DFT results

compound, functional, interfacial work of separation [J/m²], minimum atom–atom distance between film and substrate [Å], interface dipole Δ [eV]
Pb2ZrTiO6(110) [perovskite (100)] on an As2Se3(010) substrate, r2SCAN+rVV10, 0.45, 2.83, 0.34